First-principles data

Ti3PtB4 (Pmmm)
functional: PBEsol
bulk modulus B0: 248 GPa

Mg3CuGa3Ge2 (P-62m)
functional: MACE-MPA-0 (machine-learned potential)
bulk modulus B0: 58 GPa

Pb3SnTe4 (Pm-3m, no. 221)
functional: rVV10+SOC
bulk modulus B0: 40 GPa

Ag2PtZn (P-6m2, no. 187)
functional: SevenNet-0 (machine-learned potential)
bulk modulus B0: 119 GPa

Pd2Ta (Cmcm, no. 63)
functional: r2SCAN
remark: doubtful
bulk modulus B0: 225 GPa

ordered Cu3Se1.5S0.5 (R3, no. 146)
functional: PBEsol
bulk modulus B0: 87 GPa

HfCu4Au (F-43m)
functional: PBEsol
bulk modulus B0: 178 GPa

AuAl4Si (P4/mmm)
functional: PBEsol
bulk modulus B0: 98 GPa

Cd3HgS2Se2 (R3m)
functional: LDA
bulk modulus B0: 60 GPa

Na3LiSe2 (P-4m2)
functional: MACE-MPA-0 (machine-learned potential)
bulk modulus B0: 27 GPa

ordered KAl0.5Ga0.5Te2 (I-42m, no. 121)
functional: SevenNet-0 (machine-learned potential)
bulk modulus B0: 17 GPa

Mo2Ta (Fd-3m, no. 227)
functional: HISS
bulk modulus B0: 270 GPa

Ag2GaS4Sc (I-4, no. 82)
functional: PBEsol
bulk modulus B0: 69 GPa

VTaCB (P-6m2)
functional: MACE-MPA-0 (machine-learned potential)
bulk modulus B0: 227 GPa

Bi3SbSe4Te2 (Cm, no. 8)
functional: PET-OMAD-S+D3(BJ) (machine-learned potential)
bulk modulus B0: 46 GPa

CdSbSe3 (R-3)
functional: LDA
bulk modulus B0: 31 GPa